Simulation summary

compound, system, theory, remark, "one third of the trace of the 91Zr hyperfine tensor A, atom with the most spin, charge state -1 [MHz]"
near-interface O vacancy complexed with 2 F atoms at o-Hf0.5Zr0.5O2(100)/a-Al2O3, 0.0 Å into the amorphous Al2O3 from interface 1, HSE06, one site in one model; this method missed its lab check, 55.8